Computed values

Task: estimate the r2SCAN result for a S-on-P substitution in In₂Ni₈P in P4/mmm, No. 123 (on 1 of 4 sublattice sites).
Answer: lattice parameter a 3.661 angstrom, cell parameter along the c axis 10.10 angstrom, average of the 8 shortest interatomic distances from the doping site 2.223 angstrom and change in average atomic volume -0.006 %

Task: estimate the GAM result for a Sn-on-Ti substitution in Zn₃Ti₃N in Fd-3m, No. 227 (on 1 of 12 sublattice sites).
Answer: DOS within ~0.4 eV of E_F 0.665 states/eV per atom

Q: What does LDA give for hcp barium metal(10-10) surface (7.5-Å-thick slab)?
A: The work function φ is 2.67 eV.
Experiment gives Ba (Im-3m) a work function of 2.5 eV (approximate value, photoelectric).

Q: What does r2SCAN give for Ni₈Fe₃ in C2/m, No. 12?
A: The V/N is 10.9 Å3/atom.